Simulation summary

Formula, Symmetry, System, Functional, Remark, Local spin population from Voronoi analysis [electrons], d-orbital spin population in the atom's PAW sphere [electrons]
monoclinic zirconium(IV) oxide, "P2_1/c, No. 14", "Nb_Zr–O_i center, charge 0, spin 1/2, about C1 symmetry, nucleus: Nb with 7 O at 1.92 to 2.39 Å, part of the defect, 3.72 Å from the atom with the most spin", hybrid DFT (HSE06), this charge is never the stable one, -0.001, -0.001